First-principles data

CaBiO(CO3)F (C2/m) | r2SCAN | magnetization M 0.00 Bohr magnetons per atom
LuScPd (I4122) | r2SCAN | magnetization M 0.00 Bohr magnetons per atom
Ni7Cu4Zn intermetallic (P6_3) | r2SCAN (remark: the magnetic order is undecided) | magnetization M 0.33 Bohr magnetons per atom
ordered K0.5Na0.5CuTe0.5S0.5 (Pmmn) | r²SCANh | magnetization M 0.00 Bohr magnetons per atom
ordered W0.5Mo0.5B (I4_1md) | r2SCAN | magnetization M 0.00 Bohr magnetons per atom
LaNi2Ir3 (Cm) | r2SCAN (remark: the magnetic order is undecided) | magnetization M 0.18 Bohr magnetons per atom
hafnium germanate (HfGeO4) (I4_1/a) | r²SCAN+rVV10 | magnetization M 0.00 Bohr magnetons per atom
lanthanum iridium tantalum oxide La2IrTa3O12 (P2_1) | r²SCANh | magnetization M 0.00 Bohr magnetons per atom